DFT (r2SCAN) predicts that Sc3Zr2Ni2 (C2/m) has a per-atom electron population of the occupied Sc(3d) states of 1.9, a mean energy of the filled scandium 3d states measured from the Fermi level of -1.52 eV, a per-atom electron population of the occupied Zr(4d) states of 3.2, a mean energy of the filled zirconium 4d states measured from the Fermi level of -1.51 eV, a per-atom electron population of the occupied Ni(3d) states of 8.8 and a mean energy of the filled nickel 3d states measured from the Fermi level of -2.38 eV.

DFT (r2SCAN) predicts that La6Ti3S14 (P3) has a compression modulus of 63 GPa.

DFT (r2SCAN) gives Ca8Rh4B (Fd-3m) a closest Rh–B contact distance of 2.06 Å, a closest Ca–B contact distance of 2.95 Å and a closest Ca–Rh contact distance of 2.98 Å.

DFT (r2SCAN) gives Mg7Ag (I4/mmm) a volume-normalised absorption cross-section of a small spherical particle in water over 400–700 nm of 5.2 μm²/μm³ and a volume-normalised absorption cross-section of a small spherical particle in water over 700–1350 nm of 1.2 μm²/μm³.